DFT results

DFT-PBEsol predicts that the (11-20) surface of Be2YTaSi2 (space group P-3m1) (3.7 Å film) has an average nearest-neighbor distance of 2.368 Å, a film thickness (nucleus to nucleus) of 2.035 Å and a closest atom–atom distance of 2.227 Å.